Computed values

formula & system & method & remark & shift of the electron barrier (positive if the effective work function rises) [eV] \\
\hline
F_N defect in an a-HfO2/a-SiO2 stack between TiN(001) electrodes with 1.7 surplus O/nm² & in the electrode's outer plane at interface 1 (with the amorphous HfO2), at a site bonded to 5 Ti, 8.6×10¹³ per cm² & r²SCAN & one site in one model; only its sign was checked against measurements & -0.09 \\